Simulation summary

When marcasite-type copper diselenide (010) (12.2 Å thin film) is calculated with r²SCAN (remark: doubtful: it includes the strain energy of another functional's geometry), the specific surface energy is 0.20 J/m².

We ran GGA-PBE on Pb substituting for Ba in cubic BaSnO3 (Pm-3m) (1 in 7) (remark: doubtful: it includes the strain energy of another functional's geometry) and found that its energy of substitution is 4.12 eV.